Simulation summary

crystal; symmetry; system; theory; remark; result
Cs3KRb2O6; Imm2; -; PBEsol; -; average electron effective mass 0.60 mₑ
A15 Cr3Rh; Pm-3n; -0.5% biaxial strain in the (001) plane; HISS; -; V/N 12 Å³/atom
RaLi₂GeSe₄; I-42m; -0.8% uniaxial strain parallel to [100]; HSE06; -; "theoretical min. direct gap 2.455 eV; hole effective mass m_h* harmonically averaged over directions 0.808 mₑ; strain energy per atom 0.219 meV atom⁻¹; uniaxial stress (+ tensile, − compressive) -0.314 GPa"
ZnCa₃O; Pm-3m; -; PBEsol; -; bulk modulus B_0 51 GPa
Ga₅InAsSb₅; P3m1; -1.2% uniaxial strain parallel to [0001]; r2SCAN; -; "strain energy per atom 1.320 meV atom⁻¹; uniaxial stress (+ tensile, − compressive) -1.227 GPa"
Nb₃TiCN₃; P3m1; -0.8% equibiaxial strain in (0001); PBEsol; -; theoretical band gap 0.0 eV
Cd₄MgLi₃; P-4m2; -; PBEsol; -; formation enthalpy -0.2 eV/atom
AgCo₂Ru₂; I4mm; -; PET-OMat-S (machine-learned potential); without LO-TO splitting; highest optical phonon frequency at Γ 248 1/cm
ordered BaSn₀.₂₅Ge₀.₇₅O₃; P1; +1% equibiaxial strain in (001); HSE06; -; theoretical band gap 4.7 eV
Pd₆FeHf; P4/mmm; -1.6% equibiaxial strain in (001); r²SCAN+rVV10; -; V/N 15 Å³/atom
NiPt₄RuSi₄; Amm2; +0.5% uniaxial strain parallel to [100]; PET-OMat-S (machine-learned potential); -; "strain energy per atom 0.243 meV atom⁻¹; uniaxial stress (+ tensile, − compressive) 1.045 GPa"
YSc₅N₆; P4/mmm; -; r2SCAN; -; V/N 12 Å³/atom
SnNi₂Ir; P4/mmm; -; PET-OMat-S (machine-learned potential); -; bulk modulus B_0 189 GPa
InAl3As2P2; P3m1; -1.5% uniaxial strain along [11-20], other dimensions held; PBEsol; -; "hole effective mass m_h* harmonically averaged over directions 0.309 mₑ; strain energy per atom 2.219 meV atom⁻¹; uniaxial stress (+ tensile, − compressive) -1.995 GPa"
tungsten(IV) oxide (WO₂); I4₁/amd; -; WC; -; theoretical band gap 0.0 eV
InCuSi₂O₆; R3; -; evGW0@r²SCAN; -; theoretical band gap 2.5 eV
TiVB2; Pmc21; at 15 GPa; r2SCAN; -; V/N 9 Å³/atom
ordered Sn₀.₅Si₀.₅C; R3m; at the lattice parameters of GeSiC₂; r²SCAN+rVV10; -; "average distance from each atom to its closest neighbor 1.743 Å; ⟨d_NN⟩ (Sn site, 3-fold coordination) 2.042 Å"
ordered Sn₀.₂₅Ge₀.₇₅Se₀.₅Te₀.₅; R3m; -0.75% uniaxial strain parallel to [1-100]; r²SCAN+rVV10; -; "hole effective mass m_h* harmonically averaged over directions 0.179 mₑ; strain energy per atom 0.314 meV atom⁻¹; uniaxial stress (+ tensile, − compressive) -0.482 GPa"
InTiSc₂O₆; R3; -; LDA; doubtful: the smearing may have much effect on the result; "density of states within about 0.2 eV of the Fermi energy 0.509 states/eV per atom; spin polarization ratio near the Fermi energy 56.78 %; highest spin magnetic moment among all atomic sites 0.486 Bohr magnetons"
AgBaPO₄; P-42₁m; -; vdW-DF-C09; doubtful: it relaxed to a cell whose proportions differ from the given one's by over 8%; V/N 18 Å³/atom
ordered CdPbS₀.₅SeTe₀.₅; Amm2; -; PET-OMat-S (machine-learned potential); -; formation enthalpy -0.4 eV/atom
Bi₂Ru; Pnnm; -; PBEsol; -; bulk modulus B_0 107 GPa
C₁₂Cl₈N₄S₂; C2/m; -; HSE06+D3(BJ); -; theoretical min. direct gap 1.040 eV
Ta₈Si; I4/mmm; -; HSE12; -; V/N 18 Å³/atom
Mn₄PtFe₄; I4/mmm; -; PBEsol; -; "density of states within about 0.2 eV of the Fermi energy 1.321 states/eV per atom; spin polarization ratio near the Fermi energy -6.66 %; highest spin magnetic moment among all atomic sites 1.405 Bohr magnetons"
Cs2NiH5; P4/mmm; -; r²SCAN+rVV10; -; formation enthalpy -0.2 eV/atom
Ta3ZrW2C3; P3m1; -; LDA; doubtful: it includes the strain energy of another functional's geometry; formation enthalpy -0.5 eV/atom
Pd₆YSb; P4/mmm; -2.4% uniaxial strain parallel to [001]; r2SCAN; -; "a-axis lattice constant 5.766 Å; unit cell dimension c 3.999 Å; mass density 10.61 g/cm³; average distance from each atom to its closest neighbor 2.845 Å; minimum distance from Y to its nearest neighbors 2.876 Å; maximum distance from Y to its first-shell neighbors 2.883 Å"
ordered Hg₀.₅Zn₀.₅Se₀.₂₅Te₀.₇₅; P3m1; -; PET-OMat-S (machine-learned potential); without LO-TO splitting; highest optical phonon frequency at Γ 176 1/cm
Co₅VTa₄; P4/mmm; -; MACE-MPA-0 (machine-learned potential); -; "single-crystal elastic constant C44 63.02 GPa; Poisson's ratio from the Hill-averaged bulk and shear moduli 0.390; longitudinal wave velocity of the polycrystalline aggregate 4.475 km s⁻¹; transverse sound velocity v_t of the polycrystalline aggregate 1.898 km s⁻¹; Debye temperature (elastic) 267.0 K"
SnNi₅S₂; I4/mmm; -; r²SCAN+rVV10; -; density of states within about 0.2 eV of the Fermi energy 0.651 states/eV per atom